{"formula": "magnesium aluminum oxide spinel", "case": "aluminum-site barium", "xc": "HSE06", "d_NN(Ba–O) at q = +2 [Å]": 2.28, "Ba off-site displacement, q = +2 [Å]": 0.00, "d_NN(Ba–O) at q = +1 [Å]": 2.28, "Ba off-site displacement, q = +1 [Å]": 0.02, "d_NN(Ba–O) at q = 0 [Å]": 2.26, "Ba off-site displacement, q = 0 [Å]": 0.08}
{"formula": "tausonite (strontium titanium oxide)", "case": "strontium-site barium", "xc": "DD-RSH-CAM", "d_NN(Ba–O) at q = 0 [Å]": 2.79, "Ba off-site displacement, q = 0 [Å]": 0.00}